Computed values

diffusion of the Al self-interstitial along the coincidence interface of Al3Sc(111) with Ru(0001) (3:13 lattice match, 16.1° rotation, strains of 2.7% and 2.7% in Ru) was studied in DFT-PBEsol (remark: the same calculation in r2SCAN missed its lab check; an idealized interface; may depend on the cell's width; metastable, as the host can rebuild around the defect), where its E<sub>segr</sub> vs the same defect in bulk Al<sub>3</sub>Sc (<0 = bound) equals -1.65 eV.
diffusion of the interstitial O along the coincidence interface of Al3Sc(111) with N-terminated TiN(111) (lattices matched 1:4 by surface cells, in-plane rotation 0°, TiN lattice strained to fit by -3.4% and -3.4%) was studied in DFT-PBEsol (remark: the same calculation in r2SCAN missed its lab check; an idealized interface), where its E<sub>segr</sub> vs the same defect in bulk Al<sub>3</sub>Sc (<0 = bound) equals -0.93 eV.